First-principles data

Calculations on monoclinic ZnCo3F8 [P2/m] with HSE03 (remark: doubtful: the run may have ended in a false, metastable or unconverged electronic or spin state) yield a calculated band gap of 4.3 eV.
With HSE06@PBE, we obtain for rhombohedral HfLi8O6 [R-3] a calculated band gap of 7.3 eV.
With HSE06@PBE, we obtain for hexagonal ordered In0.75Ga0.25N [P6_3mc] ((10-10) biaxial strain, ε = +1%) a calculated band gap of 1.0 eV.
Calculations on orthorhombic GeF2 [P2_12_12_1] with HSE06@PBE yield a calculated band gap of 5.2 eV.
With PBE0@PBE, we obtain for wurtzite ZnO [P63mc] (-2% uniaxial strain along [0001]) a calculated band gap of 3.2 eV. As measured, unstrained ZnO (adamantine, P63mc) has a band gap of 3.3 eV (300 K).
Calculations on PbB2CGe [Ima2] (at 9 GPa) with vdW-DF-cx yield a calculated band gap of 0.0 eV.
With HSE06@PBE, we obtain for monoclinic ordered Ba0.25Ca1.75ZnS3 [Pm] a calculated band gap of 3.5 eV.
With WC, we obtain for rhombohedral ordered Na0.5Li0.5TaO3 [R3] a calculated band gap of 4.5 eV.
Calculations on fluorite TiO2 [Fm-3m] with GW (G0W0@PBE) yield a calculated band gap of 2.3 eV. Measurements on TiO2 (phase not stated) find a band gap of 3.22 eV.
With GW (G0W0@PBEsol), we obtain for trigonal HfSSe [P3m1] a calculated band gap of 1.2 eV.
Calculations on rhombohedral H2TaVS6 [R3] with r²SCAN yield a calculated band gap of 0.0 eV.
With HSE06, we obtain for orthorhombic TiSiO4 [Cmmm] (constrained to the SnSiO4 lattice) a calculated band gap of 2.6 eV.